DFT results

- MoO2(acac)2 adsorbed on Mo(110) precovered with 9.1 NH per nm², 1.75 nm² cell, acac: acetylacetonate: rev-vdW-DF2 (remark: the layer rearranges into a higher form than its reference, and a lower one may exist; the layer has a lower arrangement that the search missed) shortest Mo(adsorbate)–Mo(surface) bond length 2.57 Å, minimum adsorbate–surface C–Mo distance 2.26 Å, minimum adsorbate–surface O–Mo distance 2.08 Å, longest C–C bond in the adsorbed species 1.52 Å, longest intra-adsorbate Mo-O bond length 2.14 Å, longest intra-adsorbate C-O bond length 1.43 Å